DFT results

compound & symmetry & method & electron effective mass m* [mₑ] \\
\hline
C$_8$H$_{18}$N$_2$Te$_4$ & C2/m, #12 & HSE06+D3(BJ) & 1.18 \\
strontium magnesium telluride SrMg$_5$Te$_6$ & C2/m, #12 & HSE & 0.28 \\